DFT results

clean monoclinic HfO$_{2}$(001) surface, surface Hf atom (bonded to 5 O, and to 2 F of the adsorbate; 0.9 Å below the adsorbate-free surface's top heavy atom) beside intact adsorbed MoF6, coverage 0.95 per nm² | HSE06 ΔSCF on r2SCAN+rVV10 geometries (remark: its lab check passed, but had no case like this; the surface is metastable, as it has a lower form; partly dissociated, with a bond stretched by over 18%; at best metastable, as a reacted form is lower; a bond of the surface opens; less sure for a transition metal in a compound) | core-level Hf 4f7/2 binding-energy shift (relative to the substrate's own line) 0.57 eV
MgCl$_{2}$(10$\bar{1}$4), reaction Mg(SCH3)* + Cl* → Mg vacancy + MgCl(SCH3)(g) at a top Mg atom (originally bonded to 5 Cl), 1.56 nm² cell | r2SCAN+rVV10 (remark: not checked against measurements) | desorption energy of the etch product 3.67 eV
(2×1)-reconstructed Si$_{0.5}$Ge$_{0.5}$(100) surface with each dimer atom terminated by one chlorine atom, etch step (*Si)2SiCl2 + HCl(g) → (*Si)SiCl3 + *SiH (HCl breaking the Si-Si back bond; once the site has reacted with 1 Cl2), at the Si that starts bonded to Cl at 2.04, Cl at 2.06, Si at 2.33 and Si at 2.33 Å, whose 2.33 Å bond breaks, 1.22 nm² cell | transition-state theory on r2SCAN+rVV10 (remark: this method missed its lab check on barriers; includes the strain of a crowded layer; one random arrangement of the alloy) | log10 of the rate of crossing the barrier in s⁻¹ (from the gas at 1 Torr, per free site, 25 °C) -23.5 | log10 of the rate of crossing the barrier in s⁻¹ (from the gas at 1 Torr, per free site, 250 °C) -12.4 | log10 of the rate of crossing the barrier in s⁻¹ (from the gas at 1 Torr, per free site, 600 °C) -6.3 | log10 of the rate constant of crossing the barrier in s⁻¹ (from the adsorbed state, 25 °C) -17.3 | log10 of the rate constant of crossing the barrier in s⁻¹ (from the adsorbed state, 250 °C) -5.2
single Ni impurity in phosphosilicate glass at 1 P : 8 Si, charge +2, Fermi level at mid-gap, mean over cells' lowest sites | PBEsol on r2SCAN geometries (remark: not checked against measurements; the glass is a bond-switching model) | solution energy (against bulk Ni) 4.40 eV | solution energy (against a free Ni atom) -1.06 eV
β-Si3N4(0001) with 6.0 NH2 and 6.0 NH per nm², C atom (in a molecule with no bond to the surface; bonded to 3 H and C) of intact adsorbed EtCOOH, coverage 0.67 per nm² | r2SCAN ΔSCF on r2SCAN+rVV10 geometries (remark: not checked against measurements) | core-level C 1s binding-energy shift (relative to C bonded to 3 H and C in gaseous EtCOOH) -1.72 eV | initial-state part of the C 1s shift (relative to C bonded to 3 H and C in gaseous EtCOOH) -0.70 eV | final-state (screening) part of the C 1s shift (relative to C bonded to 3 H and C in gaseous EtCOOH) -1.02 eV
substitutional N on the O site near the interface of Al$_{2}$O$_{3}$ on Al$_{0.25}$Ga$_{0.75}$N(0001), 2.9 Å into the amorphous Al2O3 from interface 2, the N face, (000-1), of Al0.25Ga0.75N against Al2O3, at a site bonded to 3 Al | HSE06 (remark: one site in one model; its depth differs with its charge; this method missed its lab check) | effective correlation energy U (charge 0) 1.58 eV
hydroxylated α-Al$_{2}$O$_{3}$ (0001) with a bridging OH density of 15.3 nm⁻², reaction O-H* + B(OEt)3 → O-B(OEt)2* + EtOH (first ligand exchange), 1.37 nm² cell | transition-state theory on r2SCAN+rVV10 (remark: this method missed its lab check on barriers; the products lie above the transition state) | log10 of the rate constant of crossing the barrier in s⁻¹ (from the adsorbed state, 100 °C) 6.7 | log10 of the rate constant of crossing the barrier in s⁻¹ (from the adsorbed state, 200 °C) 8.0 | log10 of the rate constant of crossing the barrier in s⁻¹ (from the adsorbed state, 300 °C) 8.8 | log10 of the rate constant of crossing the barrier in s⁻¹ (from the adsorbed state, 400 °C) 9.4
polar orthorhombic (Pca21) ZrO$_{2}$ with Lu on 6.25% of the cation sites and compensating vacancies on 1.56% of the O sites, (001) film at -2% biaxial strain, one quasi-random Zr30Lu2O63 cell, lowest unconstrained path found for polarization reversal in 32 formula units | HSE06 on r2SCAN+rVV10 geometries (remark: not checked against measurements) | switching barrier 24.7 meV per formula unit